First-principles data

Q: What does r2SCAN-D4//ωB97X-D3(BJ) give for the gas-phase dissociative ionization e⁻ + WOCl4(NHMe2) → WOCl3(NHMe2)⁺ + Cl + 2 e⁻ (remark: not checked against measurements)?
A: The thermochemical threshold Eth(0 K) is 9.92 eV.

Task: estimate the ωB97M-V//ωB97X-D3(BJ) result for the gas-phase ion-pair formation e⁻ + [InH3]2 → InH3⁺ (as loosely held pieces) + InH3⁻ + e⁻ (remark: not checked against measurements).
Answer: thermochemical threshold Eth(0 K) 10.03 eV

Q: What does ωB97M-V//ωB97X-D3(BJ) give for the gas-phase ion-pair formation e⁻ + GaMe2(nBu) → GaMe(nBu)⁺ + CH3⁻ + e⁻ (remark: not checked against measurements)?
A: The thermochemical threshold Eth(0 K) is 8.72 eV.

Task: estimate the r2SCAN-D4//ωB97X-D3(BJ) result for the gas-phase negative-ion formation process MoF + e⁻ → F⁻ + Mo (remark: not checked against measurements).
Answer: thermochemical threshold Eth(0 K) 1.54 eV

Task: estimate the B2GP-PLYP-D3(BJ)//ωB97X-D3(BJ) result for the gas-phase dissociative ionization e⁻ + GeFBr2 → GeBr2⁺ + F + 2 e⁻ (remark: not checked against measurements).
Answer: thermochemical threshold Eth(0 K) 12.83 eV

Q: What does r2SCAN-D4//ωB97X-D3(BJ) give for the gas-phase dissociative electron attachment e⁻ + SiMe2(OSiMe3)2 → SiMe2(OSiMe3)⁻ + OSiMe3 (parent molecule: octamethyltrisiloxane) (remark: not checked against measurements)?
A: The thermochemical threshold Eth(0 K) is 4.86 eV.

Q: What does CCSD(T)//ωB97X-D3(BJ) give for the gas-phase dissociative electron attachment e⁻ + SnEtCl → SnEt + Cl⁻ (remark: not checked against measurements)?
A: The thermochemical threshold Eth(0 K) is 0.44 eV.

Task: estimate the ωB97M-V//ωB97X-D3(BJ) result for dissociative electron ionisation of an isolated HNC molecule giving neutral CN, H⁺ and 2 outgoing electrons (parent molecule: hydrogen isocyanide).
Answer: thermochemical threshold Eth(0 K) 18.57 eV

Task: estimate the CCSD(T)//ωB97X-D3(BJ) result for the gas-phase dissociative electron attachment e⁻ + Ge(OMe)3 → Ge(OMe)2⁻ + OCH3 (remark: not checked against measurements).
Answer: thermochemical threshold Eth(0 K) 1.34 eV

Q: What does ωB97M-V//ωB97X-D3(BJ) give for the gas-phase dissociative electron attachment e⁻ + CrBr → Cr⁻ + Br (remark: not checked against measurements; includes a large, rough spin-orbit shift)?
A: The thermochemical threshold Eth(0 K) is 2.71 eV.

Task: estimate the B2GP-PLYP-D3(BJ)//ωB97X-D3(BJ) result for the C2H3 + F⁻ channel of DEA to gaseous C2H3F (parent molecule: fluoroethylene) (remark: not checked against measurements).
Answer: thermochemical threshold Eth(0 K) 1.90 eV

Task: estimate the r2SCAN-D4//ωB97X-D3(BJ) result for the gas-phase dissociative ionization e⁻ + SiEt4 → SiEt3 + C2H5⁺ + 2 e⁻ (remark: not checked against measurements).
Answer: thermochemical threshold Eth(0 K) 11.69 eV

Q: What does B2GP-PLYP-D3(BJ)//ωB97X-D3(BJ) give for the gas-phase dissociative electron attachment e⁻ + TiCl3(OPh) → TiCl2(OPh)⁻ + Cl (remark: not checked against measurements)?
A: The thermochemical threshold Eth(0 K) is 2.52 eV.

Task: estimate the PBE0-D3(BJ)//ωB97X-D3(BJ) result for the gas-phase dissociative ionization e⁻ + Ru(C2Me2)(CO)3 → Ru(C2Me2)(CO)2 + CO⁺ + 2 e⁻ (C2Me2: 2-butyne) (remark: not checked against measurements).
Answer: thermochemical threshold Eth(0 K) 15.58 eV

Q: What does B2GP-PLYP-D3(BJ)//ωB97X-D3(BJ) give for the gas-phase ion-pair formation e⁻ + SH(OEt) → S(OEt)⁺ + H⁻ + e⁻ (remark: not checked against measurements)?
A: The thermochemical threshold Eth(0 K) is 11.20 eV.

Q: What does CCSD(T)//ωB97X-D3(BJ) give for the dissociative attachment process e + AsO(OH)2 → O + As(OH)2⁻ in the gas phase (remark: not checked against measurements)?
A: The thermochemical threshold Eth(0 K) is 2.82 eV.

Q: What does CCSD(T)//ωB97X-D3(BJ) give for the gas-phase dissociative electron attachment e⁻ + GaH2(OMe) → GaH(OMe)⁻ + H (remark: not checked against measurements)?
A: The thermochemical threshold Eth(0 K) is 1.87 eV.

Q: What does PBE0-D3(BJ)//ωB97X-D3(BJ) give for dissociative electron ionisation of an isolated SO(OH)2 molecule giving neutral S(OH)2, O⁺ and 2 outgoing electrons (parent molecule: sulfurous acid) (remark: not checked against measurements)?
A: The thermochemical threshold Eth(0 K) is 18.75 eV.

Task: estimate the PBE0-D3(BJ)//ωB97X-D3(BJ) result for the gas-phase dissociative ionization e⁻ + TiH3Cl → TiH2Cl⁺ (rearranged) + H + 2 e⁻ (remark: not checked against measurements).
Answer: thermochemical threshold Eth(0 K) 9.54 eV

Q: What does CCSD(T)//ωB97X-D3(BJ) give for the gas-phase dissociative electron attachment e⁻ + TeMeBr → TeMe + Br⁻ (remark: not checked against measurements)?
A: The thermochemical threshold Eth(0 K) is -1.15 eV.

Task: estimate the PBE0-D3(BJ)//ωB97X-D3(BJ) result for the gas-phase dissociative electron attachment e⁻ + WCl5(OEt) → WCl5 + OEt⁻ (remark: not checked against measurements).
Answer: thermochemical threshold Eth(0 K) 1.26 eV

Q: What does r2SCAN-D4//ωB97X-D3(BJ) give for the dissociative attachment process e + OsO3 → O + OsO2⁻ in the gas phase (remark: not checked against measurements)?
A: The thermochemical threshold Eth(0 K) is 3.70 eV.

Task: estimate the PBE0-D3(BJ)//ωB97X-D3(BJ) result for the gas-phase dissociative ionization e⁻ + TaS → Ta⁺ + S + 2 e⁻ (remark: not checked against measurements; a ground state's spin is unsure; an atom's spin-orbit lowering may be too small).
Answer: thermochemical threshold Eth(0 K) 12.83 eV

Task: estimate the ωB97M-V//ωB97X-D3(BJ) result for the gas-phase dissociative electron attachment e⁻ + BCl(AsH3) → BCl⁻ + AsH3 (remark: not checked against measurements; the neutral has a lower form).
Answer: thermochemical threshold Eth(0 K) 0.15 eV